Formula  Functional  Remark  Common logarithm of the rate constant of the forward reaction in s⁻¹ per site, at 200 °C and unit coverages  Common logarithm of the rate constant of the forward reaction in s⁻¹ per site, at 300 °C and unit coverages  Common logarithm of the rate constant of the forward reaction in s⁻¹ per site, at 400 °C and unit coverages  lg(k_rev/s⁻¹) at 300 °C, site-normalised, unit coverages
c-[C(CHCH3)CHCHCHCH]* + O* → c-[C(CHCH2)CHCHCHCH]* + OH* on Rh(100)  harmonic transition-state theory on r2SCAN+rVV10//rev-vdW-DF2  the same calculation in rev-vdW-DF2 missed its lab check on barriers; a lower path, on which other bonds change too, may exist  1.8  3.6  4.9  0.6